First-principles data

CsTaCl6 (space group No. 216) / HSE06 hybrid DFT / ΔHf: -1.72 eV atom⁻¹ [experiment: CsTaCl6 (phase not stated): formation enthalpy = -1410 kJ/mol, or -1.8267 eV/atom (single crystal, 298 K)]
Sn7SiC4 (space group P3m1) / r2SCAN meta-GGA / ΔHf: 0.67 eV atom⁻¹
C3H9ClSi (space group P21/m) / r2SCAN+rVV10+SOC / ΔHf: -0.38 eV atom⁻¹
CdSnSeTe (space group No. 119) / MACE-MPA-0 (machine-learned potential) / ΔHf: -0.36 eV atom⁻¹